Calculated properties

TASK on r2SCAN geometries run on ZnSe (F-43m) with 6.25% of the Zn atoms replaced by Li (1.4×10²¹ cm⁻³), periodic dopants in the neutral charge state, lattice vectors of the r2SCAN-relaxed undoped host, spin-orbit effects omitted (remark: the same calculation in HSE06 missed its lab check) finished: calculated hole-induced band gap change in the pristine host (jellium model, equal carrier density) = 0.046 eV, upward shift of the absorption onset energy (pristine host, same hole density, uniform neutralising background) = 0.470 eV, hole optical mass in the jellium-doped pure host at equal carrier density = 0.723 m0, unscreened free-carrier plasma energy of the dopant-free host under p-type jellium doping to the same carrier concentration = 1.62 eV
rev-vdW-DF2 run on bare rutile TiO2(110), ordered monolayer of the sulfonic acid C6H6O3S (R-SO3H → RSO3* + H*, R = phenyl, H* on a surface anion), 5.23 × 10¹⁴ molecules/cm², 2 per cell (remark: this kind of calculation missed its lab check; sensitive to the slab's thickness; such tilts were far too large; not every molecule is bonded to the surface; protons moved, so the layer isn't quite the equation's product) finished: average tail tilt angle from the surface normal = 53 °
RPBE on rescaled r2SCAN geometries run on Ir (Fm-3m, #225), cleavage fracture on a (111) plane decorated with Pd_Ir substitutional defects, 3.91 Pd atoms/nm² (1 per 4 primitive surface cells), charge-neutral supercell, cleaved between atomic layers 2.22 Å apart (remark: not checked against measurements) finished: change in work of separation per Pd solute atom vs. the undoped crystal, without surface relaxation = -0.46 eV, maximum traction under rigid separation (estimated at the r2SCAN peak-traction opening) = 34.1 GPa, relative change in maximum cleavage stress with respect to the pristine crystal, estimated at the separation where the r²SCAN traction peaks = -8.6 %
TASK run on P_C–H complex near the interface between SiO2 and the polar faces of 4H-SiC, 3.8 Å from the SiO2/4H-SiC(0001) Si-face interface (interface 1), on the 4H-SiC side (remark: one site in one model; shallow levels aren't counted; the passivant doesn't stay bonded at the defect) finished: thermodynamically stable charge state with EF at the 4H-SiC valence band maximum = 2 e, lowest-formation-energy charge state at the 4H-SiC conduction band minimum = 0.00 e
r2SCAN on HSE06 geometries run on zinc-blende GaAs (F-43m), N on As's site next to Se on As's site, charge 0, spin 1/2, about Cs symmetry (remark: this charge is never the stable one; the cell is far too small for this state) finished: total spin population on the As atoms = 0.38 electrons, total spin population on the Ga atoms = 0.54 electrons, total spin population on the N atoms = 0.07 electrons, total spin population on the Se atoms = 0.02 electrons
r2SCAN+rVV10 run on unsupported 6-cation-layer ZrO2 (111) slab cleaved from the monoclinic P21/c phase, clean, 1 Ge-for-Zr substitution per surface cell of 49 Å², dopants in the second cation layer (remark: not checked against measurements) finished: energy to incorporate germanium from rutile-structured GeO2 while expelling monoclinic ZrO2 = 0.743 eV per Ge, vacuum-level step change ΔΔE_vac (doped minus undoped, dopant side minus opposite side) = 0.13 eV
PBE0-D4//rev-vdW-DF2 run on solid Pt(C8H8F6NO2)2 (C8H8F6NO2 has SMILES COCCN=C(C=C([O-])C(F)(F)F)C(F)(F)F), molecular crystal (hypothetical), prototype: Pd analogue, space group: P-1, f.u. per primitive cell: 2, disorder: approximated by an ordered model (remark: the same calculation in rev-vdW-DF2 missed its lab check on differences between like compounds; melting and decomposition are ignored; this method overstates metal-organics' vapor pressures, on average over tenfold) finished: log₁₀[p_vap(25 °C)/Pa] = -0.3, log₁₀[p_vap(75 °C)/Pa] = 2.6, log₁₀[p_vap(125 °C)/Pa] = 4.7, log₁₀[p_vap(175 °C)/Pa] = 6.3, sublimation temperature at 1 Torr vapor pressure = 339 K
G0W0@ωB97X-D3(BJ)//ωB97X-D3(BJ) run on gaseous LuH2, name: lutetium dihydride (remark: not checked against measurements) finished: ionisation energy of occupied level 7, counted from the highest, degenerate levels grouped = 16.9 eV, ionisation energy of occupied level 8, counted from the highest, degenerate levels grouped = 36.6 eV, ionisation energy of occupied level 9, counted from the highest, degenerate levels grouped = 37.1 eV
PBEsol ΔSCF on r2SCAN geometries run on hexagonal La2O3 (P-3m1), Hf on La's site next to N on O's site, charge -2, on the O site with 4 La at 2.37 to 2.45 Å, atom: O with 1 Hf at 2.23 Å, 4 La at 2.75 to 2.80 Å and 2 O at 2.81 Å, 2.2 Å from the defect (remark: such values missed their lab check) finished: O 1s XPS chemical shift vs. the equivalent site in the defect-free crystal = -0.03 eV, O 1s core-level shift with respect to the site-averaged pristine bulk value = -0.29 eV
DFT (r2SCAN) run on Ga+Gd co-substituted AlN in the zinc blende structure (cation site fractions: Ga 12.5%, Gd 12.5%), stress-free, Al36Ga6Gd6N48 SQS supercell, one configuration (remark: not checked against measurements) finished: ΔE vs. wurtzite (B4) = 41.4 meV per formula unit
hybrid DFT (HSE06) run on α-Al2O3, nitrogen dopant on an oxygen site complexed with a magnesium dopant on an aluminum site (NO–MgAl), charge 0, spin 1, about C1 symmetry, nucleus: Al with 5 O at 1.84 to 1.97 Å and 1 N at 1.91 Å, 1.91 Å from the atom with the most spin (remark: the isotropic part lacks core polarization) finished: ²⁷Al Fermi contact coupling A_iso = -20.0 MHz, b(²⁷Al) = (A∥ − A_iso)/2 = 1.39 MHz
ωB97M-V/SMD//B3LYP-D4 run on oxidation of Ge(OH)3–SiH3 (SiGe model cluster) at the Ge–Si bond by CH3COOOH(aq), 3 additional explicit waters, etchant concentration 1 mol L⁻¹, via a stepwise oxidation mechanism, not the lowest route located (remark: this method missed its lab check; ωB97M-V's barriers for Ge and SiGe are far above those from measured etch rates) finished: activation free energy at 25 °C (largest rise from the reactants or any earlier minimum) = 68.2 kJ mol⁻¹
hybrid DFT (HSE06) run on rhombohedral BaTiO3 (R3m), vanadium (V, which isn't a vacancy) on Ti's site (remark: the carriers may be the host's own; a charge may not be stable; this method missed its lab check) finished: lowest value of q among the stable charge states = -3 e
ωB97M-V/SMD//B3LYP-D4 run on cleavage of B-O in B(OH)F-OSi(OH)3 (cluster model for borosilicate glass) by HF2⁻/NH4⁺ in aqueous media, 1 M pre-complexed etchant, +3 explicit H2O, associative route, alternative to the lowest route found (remark: this method missed its lab check) finished: activation free energy at 25 °C (largest rise from the reactants or any earlier minimum) = 50.5 kJ mol⁻¹
DFT (r2SCAN) run on amorphous Ga-Zn oxide (Ga:Zn = 5:1), O atom (bonded to 2 Ga and 1 Zn; 2.61 Å from the defect) at an O vacancy holding one H (charge +1; as H on metal; the missing O was bonded to 2 Ga and 1 Zn; nearest metals Ga at 1.8 Å, Ga at 2.2 Å, Zn at 2.4 Å, Ga at 2.9 Å and Ga at 3.1 Å) (remark: not checked against measurements; a learned potential made the glass; without the cell's charged background, about 0.2 eV higher per unit of positive charge; with the core hole its sign may differ) finished: initial-state O 1s binding energy relative to the average for oxygen in the defect-free film = 0.13 eV, ΔEB(O 1s, initial state) with respect to the same site in the defect-free cell = 0.12 eV
r2SCAN+rVV10 run on amorphous InGaZnO4 with 6.9 OH per nm², band of the antisymmetric deformation of SiH3 bonded to O (the lower in wavenumber of 2 such; one mode per cell) at the reacting site before the step O-SiH3* + H2O → O-SiH2(OH)* + H2 (earlier: SiH3(NiPr2) binds at O-H and loses NiPr2 as HNiPr2), 1.2 nm² cell (remark: such values missed their lab check in r2SCAN+rVV10; one small patch, and a learned potential made the glass) finished: ω_harm = 937 cm^-1, ν̃_harm with H replaced by ²H = 679 cm^-1